Computed values

We ran HLE16 on a sheet of WMo3Se4Te4 in Cm (2 layers) (remark: doubtful) and found that its electron affinity (EA) is 6.25 eV.